Simulation summary

compound & space group & theory & result \\
\hline
Ac4AuI5 & C2/m & r2SCAN+rVV10 & number of electrons in occupied 5d states per Au atom 9.3; normalized first moment of the occupied Au 5d projected density of states about E_F -5.34 eV; number of electrons in occupied 6d states per Ac atom 2.2; number of electrons in occupied 5f states per Ac atom 0.3; normalized first moment of the occupied Ac 5f projected density of states about E_F -3.64 eV; number of electrons in occupied 5p states per I atom 5.2 \\
Y6Zn23 & Fm-3m & DFT-r2SCAN & bulk modulus B_0 84 GPa \\
NaLiPuCl5 & C2/c & r2SCAN+U & total magnetic moment per atom 0.62 μ_B/atom \\
Sc3InS & Pm-3m & DFT-r2SCAN & principal component of the electric field gradient at the scandium site -5.84 ×10²¹ V/m²; quadrupole asymmetry parameter for scandium 0.00; magnitude of C_Q(Sc) 31.1 MHz; maximum scandium nuclear quadrupole resonance (NQR) frequency 6.66 MHz; principal component of the electric field gradient at the indium site 0.00 ×10²¹ V/m²; principal component of the electric field gradient at the sulfur site 0.00 ×10²¹ V/m² \\